First-principles data

| Formula | Symmetry | Case | Theory | Remark | Result |
|---|---|---|---|---|---|
| Cu3In | I4/mmm | (100) surface, 3.8 Å film | r2SCAN+SOC | doubtful | density of states within about 0.2 eV of the Fermi energy 0.364 states/eV per atom |
| zirconium(IV) pyrophosphate (ZrP2O7) | Pnnm | (001) face, 5.4 Å film | r²SCAN | - | E_surf 1.0 J/m² |
| In4P2AsSb(11-20) | P3m1 | 6.4 Å film | HISS | - | calculated minimum direct band gap 1.648 eV |
| La2Cr2CSi2 | I4/mmm | neutral La vacancy, 35-atom cell | r²SCAN | - | density of states within about 0.4 eV of the Fermi energy 0.663 states/eV per atom |